First-principles data

formula; space group; system; theory; result
NbY3O(111); Pm-3m, No. 221; -; r2SCAN+rVV10; vacuum work function 3.81 eV
SnCd2SiN4; Pmn21, No. 31; -; DFT-r2SCAN; average volume per atom 13.6 A^3/atom
ReCa4N4; P-1, No. 2; -; DFT-r2SCAN; B0 93 GPa
Al4Fe3Mn2; P-3m1, No. 164; -; DFT-r2SCAN; "largest site-resolved magnetic moment 3.30 μB; spontaneous magnetization 1.34 T; magnitude of the spin polarisation of the Fermi-level density of states 30 %; energy of the lowest non-ferromagnetic order relative to the ferromagnetic state 72 meV per magnetic atom"
CaCu5-type LaCu5; P6/mmm; (10-10) surface; DFT-r2SCAN; specific surface energy 1.22 J m-2
GdSbTe3; Pnma, No. 62; temperature: 300; Boltzmann equation in r2SCAN+rVV10; "mean ratio of phonon line width to phonon frequency at 300 K (DFT-BTE, r2SCAN) 1.90 %; ratio of coherence conductivity κc to total lattice thermal conductivity κL at 300 K (BTE with the r2SCAN functional) 10.00 %"
SnMnZnO4; P4122, No. 91; temperature: 300; r2SCAN+U; "four-phonon contribution to the total scattering rate of heat-carrying phonons at 300 K (BTE, r2SCAN+U) 4.1 %; thermal-conductivity-weighted median phonon mean free path Λ50 at 300 K (Boltzmann transport, r2SCAN with Hubbard U) 183.9 nm"
InCdAgPo3; Cm, No. 8; -; Boltzmann equation in r2SCAN; "ratio of coherence conductivity κc to total lattice thermal conductivity κL at 300 K (BTE with the r2SCAN functional) 8.00 %; mean ratio of phonon line width to phonon frequency at 300 K (DFT-BTE, r2SCAN) 6.60 %"